First-principles data

According to RPBE, the P_i defect in cubic Co (Fm-3m) (FM state, most stable position, P 6-fold coordinated to Co) has a nearest P–Co separation of 2.07 Å and a P offset from the nearest ideal Co position of 1.78 Å.